r2SCAN+rVV10 and r2SCAN gives RbBi2Br7 (space group P-1) a strongest IR peak position of 131 cm⁻¹, an I_IR of the strongest band of 213 km/mol, an infrared intensity sum of 1407 km/mol and a highest infrared-active longitudinal optical mode frequency of 206 cm⁻¹.
r2SCAN+U and HSE06 gives VTiCaO5 (space group C2/c, #15) a strongest IR peak position of 19 cm⁻¹, an I_IR of the strongest band of 2042 km/mol, an infrared intensity sum of 13673 km/mol and a highest infrared-active longitudinal optical mode frequency of 884 cm⁻¹.
r2SCAN+U and PBEsol+U predicts that Mo4La5O16 (space group P1, #1) has a strongest IR peak position of 574 cm⁻¹, an I_IR of the strongest band of 1667 km/mol, an infrared intensity sum of 28318 km/mol and a highest infrared-active longitudinal optical mode frequency of 755 cm⁻¹.
r2SCAN+U and HSE06 predicts that Sr4Ti3IrO12 (space group P4/m) has a strongest IR peak position of 186 cm⁻¹, an I_IR of the strongest band of 6680 km/mol, an infrared intensity sum of 37078 km/mol and a highest infrared-active longitudinal optical mode frequency of 791 cm⁻¹.
r2SCAN+U and HSE06 gives BaMn2(P2O7)2 (space group P-1) a strongest IR peak position of 962 cm⁻¹, an I_IR of the strongest band of 3458 km/mol, an infrared intensity sum of 18384 km/mol and a highest infrared-active longitudinal optical mode frequency of 1301 cm⁻¹.
r²SCAN predicts that GaOF (space group P41212, #92) has a strongest IR peak position of 757 cm⁻¹, an I_IR of the strongest band of 261 km/mol, an infrared intensity sum of 1257 km/mol and a highest infrared-active longitudinal optical mode frequency of 818 cm⁻¹.
r2SCAN+rVV10 and r2SCAN gives InNaBr4 (space group P212121, #19) a strongest IR peak position of 229 cm⁻¹, an I_IR of the strongest band of 73.9 km/mol, an infrared intensity sum of 543 km/mol and a highest infrared-active longitudinal optical mode frequency of 249 cm⁻¹.
r2SCAN+U and HSE06 predicts that Sr2YFe3O8 (space group P4/mmm) has a strongest IR peak position of 309 cm⁻¹, an I_IR of the strongest band of 4148 km/mol, an infrared intensity sum of 12409 km/mol and a highest infrared-active longitudinal optical mode frequency of 733 cm⁻¹.
r2SCAN and HSE06 predicts that RuZnSbO6 (space group P42nm, #102) has a strongest IR peak position of 421 cm⁻¹, an I_IR of the strongest band of 3602 km/mol, an infrared intensity sum of 12344 km/mol and a highest infrared-active longitudinal optical mode frequency of 792 cm⁻¹.
r2SCAN and HSE06 gives RhPdF6 (space group P21/c, #14) a strongest IR peak position of 519 cm⁻¹, an I_IR of the strongest band of 716 km/mol, an infrared intensity sum of 1953 km/mol and a highest infrared-active longitudinal optical mode frequency of 600 cm⁻¹.
r²SCAN predicts that GaBaSbO5 (space group C2/c, #15) has a strongest IR peak position of 627 cm⁻¹, an I_IR of the strongest band of 703 km/mol, an infrared intensity sum of 5652 km/mol and a highest infrared-active longitudinal optical mode frequency of 815 cm⁻¹.
PBEsol+U predicts that NbHfO4 (space group I41md, #109) has a strongest IR peak position of 464 cm⁻¹, an I_IR of the strongest band of 2394 km/mol, an infrared intensity sum of 8773 km/mol and a highest infrared-active longitudinal optical mode frequency of 756 cm⁻¹.
r²SCAN gives AlZnON (space group Pca21, #29) a strongest IR peak position of 829 cm⁻¹, an I_IR of the strongest band of 410 km/mol, an infrared intensity sum of 2906 km/mol and a highest infrared-active longitudinal optical mode frequency of 936 cm⁻¹.
r2SCAN+U and HSE06 gives V3FeZn2O8 (space group R-3m, #166) a strongest IR peak position of 422 cm⁻¹, an I_IR of the strongest band of 4518 km/mol, an infrared intensity sum of 10552 km/mol and a highest infrared-active longitudinal optical mode frequency of 689 cm⁻¹.
r²SCAN predicts that TaNa5O5 (space group C2/c, #15) has a strongest IR peak position of 603 cm⁻¹, an I_IR of the strongest band of 875 km/mol, an infrared intensity sum of 4838 km/mol and a highest infrared-active longitudinal optical mode frequency of 764 cm⁻¹.
r²SCAN predicts that SnZnSr2O5 (space group Cmc21, #36) has a strongest IR peak position of 341 cm⁻¹, an I_IR of the strongest band of 837 km/mol, an infrared intensity sum of 5336 km/mol and a highest infrared-active longitudinal optical mode frequency of 606 cm⁻¹.